Simulation summary

According to SevenNet-0+D3(BJ) (machine-learned potential), KZnCoH6 in P312 (in the unit cell of RbZnCoH6) (remark: doubtful: it relaxed to a cell whose proportions differ from the given one's by over 8%) has a shear modulus (Hill average) of 18.67 GPa, a Young's modulus (Hill average) of 48.03 GPa, an elastic constant C11 of 87.55 GPa, an elastic constant C12 of 41.92 GPa, an elastic constant C13 of 9.75 GPa and an elastic constant C33 of 57.65 GPa.
According to r²SCAN+SOC, MoFeIr2 in P4/mmm (ε_[001] = +1.2%, uniaxial) has a density of states within about 0.2 eV of the Fermi level of 0.655 states/eV per atom, a mean Fermi velocity of 4.120 10⁵ m/s, an energy relative to the unstrained cell of 2.596 meV/atom and a uniaxial stress, positive in tension of 5.038 GPa.
According to SevenNet-l3i5 (machine-learned potential), CuSnGeO5 in C2/c has a shear modulus (Hill average) of 40.36 GPa, a Young's modulus (Hill average) of 106.5 GPa, a Poisson's ratio (Hill average) of 0.320, a longitudinal speed of sound in a polycrystal of 5.234 km/s, a transverse speed of sound in a polycrystal of 2.696 km/s and an elastic Debye temperature of 387.1 K.
According to HSE06+D3(BJ), HfTaSnS6 in P3m1 (remark: doubtful: the run may have ended in a false, metastable or unconverged electronic or spin state) has a density of states within about 0.2 eV of the Fermi level of 0.133 states/eV per atom.
According to PBEsol, Ba2CuO3 in Immm ((001) in-plane biaxial strain of -2.4%) has a density of states within about 0.2 eV of the Fermi level of 0.119 states/eV per atom, an energy relative to the unstrained cell of 10.68 meV/atom and a mean in-plane stress, positive in tension of -4.313 GPa.
According to MACE-MPA-0 (machine-learned potential), MnPt5 in Cmmm has a bulk modulus of 233 GPa.
At the r²SCAN+rVV10 level, CsPb2F5 in I4/mmm (remark: without LO-TO splitting) shows a highest zone-center phonon frequency of 317 cm⁻¹.
According to LDA, WTi2O6 in C2 (remark: doubtful: it includes the strain energy of another functional's geometry) has a formation energy of -2.66 eV per atom.
At the TPSS level, Sr3Ge2O7 in I4/mmm (+3% uniaxial strain along [110], other dimensions held) shows a theoretical smallest direct gap of 2.106 eV.
According to LDA, Ni4SnSb in P4mm has a density of states within about 0.2 eV of the Fermi level of 0.690 states/eV per atom.
At the LAK level, Ba2PtNiS6 in Fm-3m shows a density of states within about 0.2 eV of the Fermi level of 1.046 states/eV per atom.
According to GAM, HfCoGa2 in Cmcm has a density of states within about 0.2 eV of the Fermi level of 0.468 states/eV per atom.
According to r²SCAN, PtPdZnGa in P4mm (in the unit cell of PtPdAgGa) has a theoretical band gap of 0.00 eV.
At the PBEsol level, LiAuH2S2 in Pm (at 9 GPa) shows a density of 6.108 g/cm³, a mean distance to the nearest neighbour of 1.737 Å, a shortest distance from Li to its first shell of neighbours of 2.496 Å, a longest distance from Li to its first shell of neighbours of 2.795 Å and a change in volume of -21.62 %.
According to HSE06, Li2HfZr3N6 in Cm (at 6 GPa) has a theoretical band gap of 2.74 eV.
At the rev-vdW-DF2 level, ordered BCl1.5I1.5 in P-6 shows a mean electron effective mass of 1.98 electron masses.